{"formula": "RuRh₄Pt₄", "sg": "I4/mmm", "xc": "PET-OMat-S (machine-learned potential)", "incompressibility [GPa]": 245}